Calculated properties

[DFT-PBEsol] β-Ga2O3, Er_Ga, octahedral Ga site, neutral: distance from Er to O (the 3 nearest O) = 2.13 Å, stretching force constant between Er and O (the 3 nearest O) = 8.9 eV/Å², distance from Er to O (the 4th nearest O) = 2.23 Å, stretching force constant between Er and O (the 4th nearest O) = 4.8 eV/Å², distance from Er to O (the 5th to 6th nearest O) = 2.26 Å, stretching force constant between Er and O (the 5th to 6th nearest O) = 3.7 eV/Å²